DFT results

MACE-MPA-0 (machine-learned potential) gives EuPb3 (P4/mmm) a ΔEf of -0.38 eV per atom. In the lab, EuPb3 (AuCu3 type, Pm-3m) shows a formation enthalpy of -41.94 kcal/mol (298 K, DTA). GGA-PBEsol gives KLaSn2O6 (Amm2) (-1% biaxial strain in the (010) plane) a calculated bandgap of 0.96 eV. WC gives trigonal Al1 In1 Sb2 (P3m1, #156) ((0001) in-plane biaxial strain of -0.5%) a me* of 0.04 m_e. GGA-PBEsol gives monoclinic Ge1 Sb8 Si5 (Pm, #6) (+3% strain along [100], no Poisson relaxation) an energy relative to the unstrained structure of 4.196 meV/atom and a σ_uniaxial (tensile > 0) of 1.397 GPa. GGA-PBE predicts that Rb2S3 (Cmc21) has a lowest zone-center optical phonon frequency (negative if imaginary) of 40.39 cm-1. GGA-PBEsol predicts that tetragonal Ba1 Ca1 O6 Ti2 (P4/mmm, #123) has a V/N of 11.9 Å^3/atom. rSCAN predicts that orthorhombic O8 V3 W1 (Pmmm, #47) (shear strain of +6.75% between the [010] and [001] directions) has a net magnetization of 0.35 μB per atom. GGA-PBE predicts that orthorhombic Ge1 Mn1 O4 (Cmmm, #65) has a directionally averaged hole effective mass (harmonic mean) of 1.623 m_e and a highest spin moment of any atom of 2.614 Bohr magnetons.